crystal  functional  remark  reaction energy for separately adsorbed reactants and products [eV]
dissociation of adsorbed CCHCHCHCO into adsorbed CCHCHCHC and O on Rh(100)  rev-vdW-DF2  not checked against measurements  -0.11